Computed values

InAlSb2 (P-4m2) was studied in r²SCAN+rVV10, where its formation energy from the elements equals -0.21 eV atom⁻¹.